Calculated properties

With rVV10, we obtain for monoclinic ordered Zr0.5Ti0.5Te2 (#12) (ε_[100] = +1.2%, uniaxial) an electronic DOS in a window of about ±0.2 eV centered on the Fermi energy of 0.412 states/eV per atom, an E(ε) − E(0) of 0.481 meV/atom and an applied uniaxial stress (σ > 0 for tension) of 0.405 GPa.

With rVV10, we obtain for monoclinic F6GaPt (#12) (remark: doubtful: the average over energy may be far from the value at the Fermi level itself, and can even change the other way) an electronic DOS in a window of about ±0.2 eV centered on the Fermi energy of 0.671 states/eV per atom.

With HSE06, we obtain for tetragonal AsCu2LaSi (#107) an electronic DOS in a window of about ±0.2 eV centered on the Fermi energy of 0.184 states/eV per atom.

With PBEsol, we obtain for monoclinic Au4Bi4SiSn (#6) (+1.5% equibiaxial strain in (001), other strain components zero) an electronic DOS in a window of about ±0.2 eV centered on the Fermi energy of 0.475 states/eV per atom, an E(ε) − E(0) of 4.582 meV/atom and an average in-plane stress (σxx + σyy)/2 (tensile > 0) of 1.858 GPa.

With WC, we obtain for tetragonal BaCdLa2 (#99) an electronic DOS in a window of about ±0.2 eV centered on the Fermi energy of 1.199 states/eV per atom.

With r2SCAN, we obtain for orthorhombic GeSiTi (#44) an electronic DOS in a window of about ±0.2 eV centered on the Fermi energy of 0.469 states/eV per atom, a Fermi-surface average of vF of 6.316 10⁵ m/s, a free-carrier plasma energy averaged over all directions of 6.201 eV and an orientation-averaged ρλ product of 9.441 10⁻¹⁶ Ω m².

With PBEsol, we obtain for PtAg5 (P4/mmm) an electronic DOS in a window of about ±0.2 eV centered on the Fermi energy of 0.341 states/eV per atom, a free-carrier plasma energy averaged over all directions of 7.463 eV, an ωp (basal plane) of 7.780 eV, a ħω_p,c of 6.784 eV, an orientation-averaged ρλ product of 9.338 10⁻¹⁶ Ω m² and a ρλ perpendicular to the c-axis of 8.345 10⁻¹⁶ Ω m².

Calculations on cubic HfMgPtZn (#216) (-1.5% (001) biaxial strain) with LDA (VWN) yield an electronic DOS in a window of about ±0.2 eV centered on the Fermi energy of 0.453 states/eV per atom and a Fermi-surface average of vF of 4.215 10⁵ m/s.

With rSCAN, we obtain for cubic AgAu (#227) (remark: doubtful) an electronic DOS in a window of about ±0.2 eV centered on the Fermi energy of 0.284 states/eV per atom.

Calculations on cubic Al2CTi6 (#225) with r2SCAN+D3(BJ) yield an electronic DOS in a window of about ±0.2 eV centered on the Fermi energy of 1.009 states/eV per atom, a spin polarization around the Fermi energy of -53.94 % and a maximum local spin moment of 0.218 μB.

With LDA, we obtain for Heusler Co2FeIn an electronic DOS in a window of about ±0.2 eV centered on the Fermi energy of 0.404 states/eV per atom, a Fermi-surface average of vF of 4.838 10⁵ m/s, a spin polarization around the Fermi energy of 12.09 % and a maximum local spin moment of 2.782 μB.

With r2SCAN+SOC, we obtain for RuGa2Al6 (P-62m) an electronic DOS in a window of about ±0.2 eV centered on the Fermi energy of 0.248 states/eV per atom.